With DFT (PBEsol), we obtain for a 5-atom Ni cluster on bare TiN(111), ending in Ti (lowest form found, unreacted with the surface) (remark: the same calculation in r2SCAN+rVV10 missed its lab check; includes a change of the slab's own moment; the program warned about an electronic state; the slab's magnetism may be an artefact) an island binding energy per atom with respect to well-separated adatoms (> 0 if bound) of 0.32 eV and an E_detach (one atom to an isolated adatom) of 0.58 eV.
With scalar-relativistic MP2, we obtain for an isolated Si⁰–Pb⁰ atom pair (lowest electronic state found, head-on collision, by centre-of-mass energy) (remark: not checked against measurements) a distance of closest approach at 300 eV of 0.836 Å.
With r2SCAN+rVV10, we obtain for the etch step *Ni + *Cl → NiCl(g) (the Ni is an adatom, and takes Cl from the terrace) on NiAl(110) with 1.1 Cl per nm² on its terrace (0.92 nm² cell) (remark: another form of the site takes a further ligand with no barrier; the open-shell product is less sure) a ΔE_ZPE for the reaction to the separated products of -0.04 eV.
With HSE06 on r2SCAN geometries, we obtain for a Ga atom (neighbours O at 1.78, 1.80, 1.84 and 1.88 Å; nearest metal Ga at 3.01 Å; 2.28 Å from the defect) at an O vacancy (charge +1; the missing O was bonded to 3 Ga; nearest metals Ga at 1.5 Å, Ga at 1.8 Å, Ga at 2.3 Å, Ga at 3.2 Å and Ga at 3.3 Å) in amorphous Ga2O3 (remark: not checked against measurements; a learned potential made the glass; this method's Ga and In couplings were 30 to 70% too small in two measured radicals; the isotropic part lacks core polarization; this form is never the stable one in HSE06) an A_iso(⁶⁹Ga) of -33.0 MHz, a ⁶⁹Ga hyperfine tensor eigenvalue closest to zero of -32.0 MHz, a gallium-69 principal hyperfine parameter A of intermediate magnitude of -33.2 MHz and a ⁶⁹Ga hyperfine principal value (largest in magnitude) of -33.7 MHz.